According to HSE, the (110) surface of Sc5IrIn4 (P4/mmm) (6.7 Å film) (remark: doubtful) has a density of states N(E) averaged over approximately E_F ± 0.2 eV of 0.621 states/eV per atom.